Si(100)-(2×1), with one H on each dimer atom, band of the antisymmetric C-H stretch of CH3 bonded to N (the lower in wavenumber of 2 such; 5 modes per cell) at the reacting site after the step Si-H* + HfCp(NMe2)3 → Si-Hf(C5H5)(NMe2)2* + HNMe2, 1.2 nm² cell by rev-vdW-DF2 (remark: the product may have lower forms) -> intensity-weighted band centre (harmonic) 2905 cm⁻¹
isolated neutral Ti–Br diatomic system, ΔE = E_pair − ΣE_atom, lowest electronic state identified by scalar-relativistic LDA (remark: not checked against measurements) -> interaction energy at a separation of 2 Å -3.808 eV, interaction energy at a separation of 2.2 Å -4.702 eV
pseudomorphic Pd on W(100) by r²SCAN+rVV10 (remark: this method missed its lab check on wetting; the slab's magnetism may be an artefact; this method wrongly makes the bulk metal magnetic) -> formation energy per atom of monolayer 1 relative to the unstrained bulk metal (negative = wetting) -1.17 eV, ΔE per atom for adding monolayer 2 from unstrained bulk metal -0.32 eV, ΔE per atom for adding monolayer 3 from unstrained bulk metal 0.25 eV, change in surface free energy from the first ML at 0 K, with the metal chemical potential set to the bulk metal -1.87 J m⁻²
bare monoclinic HfO2(-111) substrate, ordered monolayer of the carboxylic acid C11H5F17O2 (R-COOH → RCOO* + H*, R = 1H,1H,2H,2H-perfluorodecyl, H* on a surface anion), surface density 2.29 molecules per nm², 1 in each cell by optB88-vdW on rev-vdW-DF2 geometries (remark: not checked against measurements) -> monolayer formation energy per molecule from the uncoated substrate and the vapor (negative values favorable) -3.73 eV
the reaction Me-amd* → CH3NC(CH3)NCH2* + H* on Al/Ir-terminated IrAl(110), Me-amd: N,N'-dimethylacetamidinate by rev-vdW-DF2 -> C-H separation at the saddle point for the dissociating bond 1.40 Å, modulus of the imaginary harmonic frequency of the transition structure on a rigid slab 720 cm⁻¹, net charge on the adsorbate at the saddle point (Bader partitioning) -0.80 e, ΔZPE‡ (forward) -0.15 eV
reaction C2H4* → 2 CH2* on Si-terminated C54-TiSi2(111) by optB88-vdW//rev-vdW-DF2 (remark: the same calculation in rev-vdW-DF2 missed its lab check) -> ETS − EIS, with the adsorbed reactant as initial state 1.20 eV, Ea,app (from the gas-phase reactant) 0.43 eV
CHCCHC(C)CHC_ads on ruthenium (10-11) by RPBE//rev-vdW-DF2 (remark: the same calculation in rev-vdW-DF2 missed its lab check) -> reaction energy of formation from gaseous CH4 and gaseous H2 8.74 eV
substitutional nitrogen impurity (N_O) in amorphous In-Ga-Zn-O of composition In:Ga:Zn = 3:2:1, O site, d(O–Ga) = 1.86, 1.95 Å and d(O–In) = 2.15 Å in the pristine structure, EF = E_CBM, chemical potentials from ½N2 and ½O2 by r²SCAN (remark: a learned potential made the glass; not checked against measurements, and a related check on crystals missed; a single hole may be bound too weakly; one site in one model) -> formation energy of the defect in the 0 charge state 4.30 eV
yttrium and niobium co-doped tetragonal-phase HfO2 (P42/nmc), at 3.12% and 3.12% of cation sites, respectively, fully relaxed, single Hf30YNbO64 SQS by HSE06 on r²SCAN+rVV10 geometries (remark: the same calculation in r2SCAN+rVV10 missed its lab check) -> ΔE vs. Pca2_1 63.7 meV per formula unit
wurtzite-type AlN, +2% biaxial strain in the (0001) plane of the film by r²SCAN (remark: not checked against measurements) -> a-axis lattice parameter 3.169 Å, c-axis length 4.921 Å
bare Cu(111), reaction Ru(dmbd)(CO)3 → Ru(dmbd)(CO)2* + CO* (Ru(dmbd)(CO)3 = tricarbonyl(2,3-dimethylbutadiene)ruthenium) at a full inhibitor layer of butanethiol (bound by BuSH → C4H9S* + ½ H2; 6.1 per nm²), less one molecule per cell,, 1.48 nm² cell, gas at 10 Pa by transition-state theory on rev-vdW-DF2//r²SCAN+rVV10 (remark: not checked against measurements; a higher saddle may lie on the way; from a constrained structure, not a true saddle; the inhibitors move aside, over an unknown barrier; the top may be a constrained point on the way into the layer; with estimated vibrations) -> Ea(from adsorbed state, 250 °C) in the Arrhenius rate law 2.96 eV, log10 of the surface reaction rate constant relative to the adsorbed state, k in s⁻¹, T = 250 °C -17.5, log10 of the reverse rate constant in s⁻¹ at 250 °C 0.3, log10(forward TOF / s⁻¹) at 250 °C, without the back reaction -27.9
GaCl → Ga + Cl (gas phase) by CCSD(T)//ωB97X-D3(BJ) (remark: not checked against measurements) -> bond dissociation energy at 0 K 4.71 eV
H interstitial near the interfaces of Hf0.5Zr0.5O2 on SiO2 on Si(001), 2.8 Å into the amorphous SiO2 from interface 3, the second interface of SiO2 with Hf0.5Zr0.5O2, bonded to 1 O at charge +1, bonded to 1 Hf at charge -1 by r²SCAN (remark: one site in one model; shallow levels aren't counted) -> stable charge state at the Si VBM 1 e, defect charge state with the Fermi level at the Si conduction band edge -1 e
InGaZnO4 quenched into the amorphous state at 3 K ps⁻¹, O atom (bonded to 3 In and 1 Ga at 1.83 to 2.34 Å), undefected host, quenched structure no. 3 by r²SCAN with semicore states (remark: such values missed their lab check; a learned potential made the glass) -> ¹⁷O quadrupole coupling C_Q (eQV_zz/h) -2.65 MHz
amorphous TiO2 with 4.1 OH per nm², reaction O-[C4H12NSi]* + MoCl5 → O-MoCl4* + [C4H12NSi]Cl* at a full inhibitor layer of bis(dimethylamino)dimethylsilane (bound by SiMe2(NMe2)2 + H* → SiC4H12N* + C2H7N; 2.0 per nm²), 1.46 nm² cell by r²SCAN+rVV10 (remark: not checked against measurements; one patch of a glass that a learned potential made) -> ETS relative to the separated reactants 0.07 eV, reaction energy with the products still adsorbed, referenced to the separated reactants -0.93 eV
reaction HCl* → Cl* + H* on Si-terminated tetragonal MoSi2(112) precovered with 4.8 Si per nm², periodic surface cell of 1.24 square nanometres by rev-vdW-DF2 (remark: not checked against measurements; an adsorbed state may be short-lived) -> ΔE of reaction with adsorbates at infinite separation -1.62 eV
the gas-phase oxidative addition Ru(CO)4 + SiH2Cl2 → Ru(SiH2Cl)Cl(CO)4 by PW6B95-D3(BJ)//ωB97X-D3(BJ) (remark: the same calculation in ωB97M-V missed its lab check on activation energies) -> activation enthalpy ΔH‡ at 298 K for the singlet pathway from isolated reactants 2.1 kJ mol⁻¹
gas-phase dissociative electron attachment e⁻ + Ti(OMe)2 → Ti(OMe) + OCH3⁻ by PBE0-D3(BJ)//ωB97X-D3(BJ) (remark: not checked against measurements; a ground state's spin is unsure) -> thermochemical onset at 0 K 3.39 eV
clean (100) surface of TiN, reaction BuNH2 → C4H10N* + H* (by C-H scission, on the surface's metal atoms; BuNH2 = butylamine), 1.16 nm² periodic slab model by RPBE//r²SCAN+rVV10 (remark: r2SCAN+rVV10 missed its lab check on barriers) -> activation barrier from the adsorbed state 2.02 eV, ETS relative to the separated reactants 1.98 eV
otherwise H-covered Ge(001) with a (2×1) reconstruction, reaction GeH3* → GeH* + H2(g) (elimination from an adsorbed fragment; the group's H leaves with one of its own H atoms) at the two atoms of one dimer (Ge-GeH3 and Ge-H), 2.56 nm² simulation cell by r²SCAN+rVV10 (remark: not checked against measurements; a higher saddle may lie on the way; the surface rearranged as it relaxed) -> activation barrier 1.74 eV, reverse barrier from the adsorbed products 0.38 eV
amorphous InGaZnO_x (In/Ga/Zn molar ratio 10/1/1), H atom (of a hydroxyl; nearest O at 0.983 and 1.96 Å; its O has In at 2.11 Å (which has 6 O), In at 2.14 Å (6 O)) at interstitial H (charge -1; as a hydroxyl; nearest metals In at 2.6 Å, Ga at 2.7 Å, In at 2.7 Å, In at 3.1 Å and Zn at 3.2 Å) by LAK on r²SCAN geometries (remark: such values missed their lab check, which had only other elements; a learned potential made the glass; metals trap two of the electrons, and in HSE06 such forms are almost never as stable as charge +1; includes a lasting rearrangement of the glass) -> nuclear quadrupole coupling constant C_Q of ²H 0.241 MHz, EFG tensor asymmetry 0.07
cubic diamond (carbon), tin on a lattice site complexed with an interstitial hydrogen atom, charge +1, atom: Sn with 7 C at 1.88 to 2.57 Å, part of the defect by PBEsol ΔSCF on r²SCAN geometries (remark: such values missed their lab check, which had only other elements) -> Sn 3d core-level binding energy shift relative to substitutional Sn on the C site in charge state 0 1.76 eV
subsurface interstitial P under the Rh(110) surface, 1.6 P atoms/nm², most stable site 2.15 to 4.3 Å deep by rev-vdW-DF2 (remark: this method missed its lab check on pure metals; metastable, as a structure with a displaced host atom lies lower) -> absorption energy of P relative to PH3(g) − 3/2 H2(g) (negative = exothermic) 0.92 eV, E − E(P on surface) 3.66 eV
Si(NH2)2F-NHSiH3 + H2O reaction in aqueous solution (H2PO4⁻-assisted Si–N cleavage, silicon nitride cluster model), 3 extra explicit H2O, [etchant] = 1 M, associative pathway by LC-ωPBE-D3(BJ)/SMD//B3LYP-D4 (remark: this method missed its lab check; the change with temperature is unreliable; ωB97M-V's Si-N barriers are far below those from measured etch rates) -> per-bond log10 TST rate (rate in s⁻¹) for 1 M etchant at T = 80 °C 5.7, per-bond log10 TST rate (rate in s⁻¹) for 1 M etchant at T = 160 °C 5.1